| Crystal | Symmetry | Method | ΔE_f [eV/atom] |
|---|---|---|---|
| VNbTi2Se8 | Pmmm, #47 | GGA-PBEsol | -0.80 |